{"compound": "LiCe2Os3", "space_group": "C2/m", "system": "(001) face", "method": "r²SCAN", "vacuum work function [eV]": 2.61}
{"compound": "Ni7GeN", "space_group": "Pmma", "system": "(001) surface", "method": "r²SCAN", "vacuum work function [eV]": 4.97}
{"compound": "YPdIn2", "space_group": "Cmcm", "system": "(041) surface", "method": "r²SCAN", "vacuum work function [eV]": 3.80}
{"compound": "ZrIn", "space_group": "Cmcm", "system": "(010) face", "method": "PBEsol", "vacuum work function [eV]": 4.63}
{"compound": "LiNi5Sn3", "space_group": "P63/mcm", "system": "(0001) face, without spin polarization", "method": "r²SCAN", "vacuum work function [eV]": 3.93}
{"compound": "Ti14Nb5O4N17", "space_group": "P-1", "system": "(-232) face", "method": "r²SCAN", "vacuum work function [eV]": 2.81}
{"compound": "TaPt2", "space_group": "Cmcm", "system": "(131) face", "method": "r²SCAN", "vacuum work function [eV]": 4.96}
{"compound": "HfAl2Ge2", "space_group": "P-3m1", "system": "(02-21) face", "method": "r²SCAN", "vacuum work function [eV]": 4.32}